First-principles data

compound  symmetry  case  functional  remark  E_surf [J/m²]
copper cadmium indium selenide Cu2CdIn2Se5  #20  (041) face  DFT-r2SCAN  -  0.4
Ca-La-Zn compound CaLaZn10  #191  (11-20) face  DFT-r2SCAN  -  1.1
BaLa2O4  Cmce  (112) surface  DFT-r2SCAN  -  0.4
niobium silicide NbSi  #62  (110) face  DFT-r2SCAN  -  1.7
AgCu2SbSe4(001) surface  #121  -  DFT-r2SCAN  -  0.3
ordered Ba0.25Sr0.75TiO3(001) surface  #123  -  DFT-r2SCAN  -  1.1
erbium silver telluride ErAgTe2  #156  (11-20) face  r2SCAN+rVV10  -  0.6
potassium thallium molybdenum fluoride KTl2MoF6  #225  (100) face  r2SCAN+U  perhaps lowered by a distortion  0.5
La3Nb8O24  C2/m  (10-1) surface  DFT-r2SCAN  -  1.0
Sc4SiN3(20-21) surface  #194  -  DFT-r2SCAN  -  1.9
silver cadmium indium sulfide AgCd2InS4  #8  (010) face  r2SCAN+rVV10  -  0.5
Cr2AlB2 MAB phase(010) surface  -  -  DFT-r2SCAN  -  2.4